Computed values

La2PbTiO6 (space group R3); r2SCANh; strong-absorption edge at α = 10 × 10⁴ cm⁻¹: 3.709 eV; optical reflectivity at a wavelength of 589 nm: 15.83 %; optical constant n at 589 nm: 2.321; 589 nm extinction coefficient: 0.000; optical constant n at 193 nm: 2.352; 193 nm extinction coefficient: 1.158